Benchmark for SrTm2S4 (Pnma)

Density: calculated: DFT-r2SCAN 5.53 g/cm³ | experiment: 5.58 g/cm³ (CaFe2O4 type, X-ray density)